Computed values

According to HSE06@PBE, ordered MgSe0.25Te0.75 [P3m1] ((0001) in-plane biaxial strain of -1%) has a calculated smallest direct gap of 2.853 eV.